Formula; Space group; Method; Width of the photon-energy range with hyperbolic dispersion [eV]; Average interband ε₂ between 800 and 2500 nm
rhombohedral Ba-Mg-Ag-Zn compound BaMgAg4Zn2; R-3m, no. 166; DFT (r2SCAN); 0.00; 42